{"formula": "the aqueous cleavage of the Y-O bond of YCl2(H2O)-OY(OH)2(H2O) (a cluster model of Y2O3) by HF", "case": "3 further explicit waters, etchant at 1 mol/L, a path on which the metal first binds the new group", "xc": "r²SCAN-D4/SMD//B3LYP-D4", "remark": "this method missed its lab check; includes the metal's uptake of water; the metal may hold too few waters; forms with a further bridge, which can be much lower, were left out", "ΔG of the intermediate vs. separated reactants (bond intact, new ligand other than H2O on the metal, 25 °C) [kJ/mol]": -146.3, "relative free energy of TS2 at 25 °C (Y-O cleavage, separated reactants taken as zero) [kJ/mol]": -102.8, "G(product complex) − G(separated reactants) at 25 °C [kJ/mol]": -113.8}
{"formula": "aqueous Si(OH)3-OSiF3 + H3PO4 reaction (Si–O cleavage, SiO2 cluster model)", "case": "extra explicit waters: 3, etchant: 1 M, mechanism: associative", "xc": "LC-ωPBE-D3(BJ)/SMD//B3LYP-D4", "remark": "this method missed its lab check", "Gibbs energy of the addition intermediate at 25 °C measured from the isolated reactants [kJ/mol]": 26.4}